| Formula | Symmetry | System | Functional | Mean atomic volume [Å3/atom] |
|---|---|---|---|---|
| FeTiGe | Pnma, No. 62 | spin-unpolarized | r2SCAN | 13.7 |